Simulation summary

compound	space group	case	method	remark	result
a-Al2O3 with 7.2 F/nm²	-	reaction AlBr2* + F* + HBr(g) → AlBr3* + HF(g) at a top Al atom (originally bonded to 2 O and 2 F), 1.11 nm² supercell	rev-vdW-DF2//r²SCAN+rVV10	not checked against measurements; a state may be metastable; one patch of a glass that a learned potential made; the surface is metastable, as it has a lower form	reaction energy of ligand uptake 1.52 eV
Si	#227	B_i at the Lomer dislocation, Burgers vector 1/2⟨110⟩, line along ⟨110⟩, glide plane (001), core structure: 5/7 ring, one defect per 15.4 Å of line	DFT-r2SCAN	the crystal between the cell's cores is strongly sheared	nearest-neighbor distance of B at the dislocation core, charge state -1 1.93 Å; Löwdin Q(B), core site, charge state -1 -0.83 e; distance r from the core center, most stable site, charge state -1 5.5 Å; Voronoi excess volume, before segregation, of its most favourable core site at charge -1 1.4 %
unsupported 6-cation-layer (001) slab cleaved from ferroelectric o-ZrO2 (Pca21)	-	polar axis c, with 1 × (O added as a peroxide) on each face per 27 Å² cell, faces named by its polarization as cut	r²SCAN+rVV10	not checked against measurements; the film left that phase as it relaxed, and what it became depends on the search	average bond length of 2-fold coordinated O at the negative polar surface 2.01 Å; mean Bader charge qB of oxygen with 2 cation neighbours at the negatively polarised face -1.21 e; average bond length of 3-fold coordinated O at the negative polar surface 2.07 Å; mean Bader charge qB of oxygen with 3 cation neighbours at the negatively polarised face -1.28 e; average bond length of 4-fold coordinated O at the negative polar surface 2.24 Å; mean Bader charge qB of oxygen with 4 cation neighbours at the negatively polarised face -1.36 e
the gas-phase dissociative ionization e⁻ + AlMe2(OH) → AlMe(OH) + CH3⁺ + 2 e⁻	-	-	PBE0-D3(BJ)//ωB97X-D3(BJ)	not checked against measurements	thermodynamic threshold energy at 0 K 13.36 eV
aqueous In(OH)F(H2O)-OIn(OH)2(H2O) + HCl reaction (In–O cleavage, In2O3 cluster model)	-	3 additional explicit water molecules, 1 M preassociated etchant, incoming ligand binds to the metal first	B3LYP-D4/C-PCM	this method missed its lab check; the metal has fewer neighbors than in many solids, so may react far more easily than its film; the metal may hold too few waters; ωB97M-V's barriers on metals are below measured ones; forms with a further bridge, which can be much lower, were left out	ΔG(lower → upper point) at T = 25 °C using the barrier-determining pair from ωB97M-V 35.3 kJ mol⁻¹
beta-Si3N4 (0001) with 6.0 OH and 6.0 NH groups per nm²	-	tetrakis(dimethylamido)hafnium adsorbed on a full inhibitor layer of (dimethylamino)trimethylsilane (bound by SiMe3(NMe2) + H* → SiC3H9* + C2H7N; 2.0 per nm²), less one molecule per cell,, surface cell area 1.50 nm²	transition-state theory on r²SCAN+rVV10	not checked against measurements; the slab has a lower form; with estimated vibrations	Arrhenius Ea for molecular desorption at 250 °C 1.32 eV; log10 of the desorption prefactor of the molecularly adsorbed species in s⁻¹ at 250 °C 19.8; log10 of the rate coefficient for molecular desorption in s⁻¹ at 150 °C 4.1; log10 of the rate coefficient for molecular desorption in s⁻¹ at 250 °C 7.1; log10 of the rate coefficient for molecular desorption in s⁻¹ at 350 °C 9.2
product-side complex along the gas-phase abstraction path from MoBr4 + CH3 to MoBr3 + CH3Br	-	S = 3/2	PW6B95-D3(BJ)//ωB97X-D3(BJ)	not checked against measurements	enthalpy relative to the separated reactants at 298 K -45.6 kJ mol⁻¹
AlClI3 on the Al-terminated (110) surface of Al3Ta	-	-	rev-vdW-DF2	a bond is so stretched that an adsorbate may be little more than its pieces	shortest Al–Ta bond length between adsorbate and surface 2.72 Å; minimum Al(ads)-Al(surf) bond distance 2.99 Å; shortest I–Al bond length between adsorbate and surface 2.85 Å; Al–Cl bond length in the adsorbate 2.18 Å; Al–I bond length in the adsorbate 2.63 Å
amorphous oxide with a metal composition of In:Ga:Zn = 3:1:2	-	In atom (bonded to 5 O; to 6 O without the defect; 3.42 Å from the defect) at an O vacancy holding two H (charge 0; as two H on metals; the missing O was bonded to 1 In, 1 Ga and 2 Zn; nearest metals Zn at 1.9 Å, Ga at 1.9 Å, Zn at 2.2 Å, In at 2.8 Å and Ga at 3.4 Å)	HSE06 on r²SCAN geometries	such values missed their lab check, which had only other elements; a learned potential made the glass	¹¹⁵In NMR quadrupolar coupling parameter C_Q 230 MHz
Al1 N1	#186	ordered As-for-N substitution (1 per 8 N sites), wurtzite phase, neutral Al8N7As cell with P3m1 symmetry, sheared on the (10-10) plane in the [-12-10] direction, all other stresses relaxed to zero	DFT-r2SCAN	-	strain energy at 1.4% shear strain 0.7 meV per atom; strain energy at 3.5% shear strain 4.6 meV per atom; strain energy at 7% shear strain 18.3 meV per atom; strain energy at 10.5% shear strain 40.0 meV per atom; strain energy at 14% shear strain 68.4 meV per atom; strain energy at 15.8% shear strain 84.3 meV per atom
tetragonal (P42/nmc) ZrO2 with Er on 6.25% of the cation sites and compensating vacancies on 1.56% of the O sites	-	stress-free, one quasi-random Zr30Er2O63 cell	DFT (LDA)	the same calculation in r2SCAN+rVV10 missed its lab check	energy difference from the polar Pca2_1 phase, E − E(Pca2_1) -21.8 meV per formula unit
interstitial F in amorphous In-Ga-Zn oxide (In:Ga:Zn = 1:3:2)	-	mean over sites, Fermi level at the conduction band minimum, against ½F2	DFT-r2SCAN	a learned potential made the glass; not checked against measurements	E_form, charge state -1 -3.41 eV